{"compound": "the aqueous equilibrium [Fe(C6H6O7)(H2O)4]⁺ ⇌ [Fe(C6H5O7)(H2O)3] + H2O + H⁺", "system": "ligand, in any protonation state: citrate", "method": "ωB97M-V/SMD//B3LYP-D4 with 12 explicit outer waters", "remark": "this method missed its lab check; the method's mean absolute error on like measurements is 1.6 log units", "pK_a at 25 °C": 2.6, "ΔG° of reaction at 25 °C [kJ/mol]": 14.6}
{"compound": "Zr(CH2)(CH3) adsorbed on Si-terminated ZrSi2(021) (axes c < a < b)", "method": "rev-vdW-DF2", "remark": "this method missed its lab check", "formation energy relative to Zr(s), CH4(g) and H2(g) [eV]": -0.10}
{"compound": "reaction of surface-bound Mo(NH2)(OH) with one hydrogen adatom that leaves Mo(NH2) and H2O adsorbed on the Mo/N-terminated (001) face of beta-phase Mo2N", "method": "rev-vdW-DF2", "remark": "a much lower path may exist", "length of the breaking Mo-O bond in the transition state [Å]": 3.30, "O-H separation at the saddle point for the nascent bond [Å]": 1.36, "TS imaginary mode frequency with a frozen slab (absolute value) [cm-1]": 1288, "transition-state net Bader charge of the adsorbate [e]": -0.46, "zero-point energy correction to the forward activation energy [eV]": -0.03}
{"compound": "the reaction CH3N(CH3)CH2CHN(CH3)CH3* → CH3N(CH3)CH2CN(CH3)CH3* + H* on Ni(111)", "method": "harmonic transition-state theory on RPBE//rev-vdW-DF2", "log10 of the forward rate coefficient in s⁻¹ at 200 °C": 8.5, "log10 of the forward rate coefficient in s⁻¹ at 300 °C": 9.3, "log10 of the forward rate coefficient in s⁻¹ at 400 °C": 9.9, "log10 k_b (s⁻¹ per site, unit coverages) at 300 °C": 6.4}